First-principles data

Ba3Ti2SnO9 in No. 65 / DFT-r2SCAN / longest center-to-vertex distance in the Ba coordination polyhedron: 2.901 Å
Ba2Sn in Pnma / DFT-PBE / longest center-to-vertex distance in the Ba coordination polyhedron: 3.793 Å
ordered Ba0.5Ca0.5TiO3 in No. 38, +2% biaxial strain in the (001) plane / DFT-PBE / longest center-to-vertex distance in the Ba coordination polyhedron: 2.977 Å / ε_⊥ (normal to the (001) plane): -1.145 %
ordered Ba0.5Sr0.5HfO3 in No. 25, +2.4% uniaxial strain along [001] / DFT-PBE / longest center-to-vertex distance in the Ba coordination polyhedron: 3.069 Å / average strain perpendicular to the loading direction: -0.565 %
BaFe2P2O8 in No. 2 / DFT-r2SCAN / longest center-to-vertex distance in the Ba coordination polyhedron: 3.586 Å
BaNi2GeAs in No. 12, +2% uniaxial strain along [010] / DFT-PBEsol / longest center-to-vertex distance in the Ba coordination polyhedron: 3.749 Å / average strain perpendicular to the loading direction: -0.606 %
Ba2AgSi3 in No. 70, -2.4% uniaxial strain along [001] / DFT-PBE / longest center-to-vertex distance in the Ba coordination polyhedron: 3.574 Å / average strain perpendicular to the loading direction: 0.435 %
Ba2LaNbO6 in C2/m, +1% biaxial strain in the (100) plane / DFT-PBE / longest center-to-vertex distance in the Ba coordination polyhedron: 2.873 Å / ε_⊥ (normal to the (100) plane): -0.674 %
BaPbZr2O6 in No. 25 / DFT-PBE / longest center-to-vertex distance in the Ba coordination polyhedron: 3.160 Å
BaSb2 in P21/m, +1.5% uniaxial strain along [010] / DFT-PBE / longest center-to-vertex distance in the Ba coordination polyhedron: 4.546 Å / average strain perpendicular to the loading direction: -0.454 %
ordered BaHg0.5Zn0.5O2 in No. 3, +4.5% biaxial strain in the (100) plane / DFT-PBE / longest center-to-vertex distance in the Ba coordination polyhedron: 2.852 Å / ε_⊥ (normal to the (100) plane): -4.224 %
ordered Ba0.5Sr0.5ZrO3 in No. 44 / DFT-PBE / longest center-to-vertex distance in the Ba coordination polyhedron: 3.248 Å
BaCl2 in No. 62, -2.4% biaxial strain in the (001) plane / DFT-PBEsol / longest center-to-vertex distance in the Ba coordination polyhedron: 3.439 Å / ε_⊥ (normal to the (001) plane): 2.095 %
Ba2YInSe5 in No. 36, -0.5% biaxial strain in the (001) plane / DFT-r2SCAN / longest center-to-vertex distance in the Ba coordination polyhedron: 3.920 Å / ε_⊥ (normal to the (001) plane): 0.503 %